First-principles data

zinc-blende GaP (F-43m), Ru on Ga's site, charge -1, spin 1, about C3v symmetry, nucleus: P with 1 Ru at 2.30 Å and 3 Ga at 2.33 to 2.37 Å, 2.3 Å from the atom with the most spin, mean of 3 alike by r2SCAN on HSE06 geometries (remark: the ground state is unsure; the isotropic part lacks core polarization) -> isotropic hfcc a(³¹P) 55.5 MHz, b(³¹P) (A∥ = a + 2b) 11.3 MHz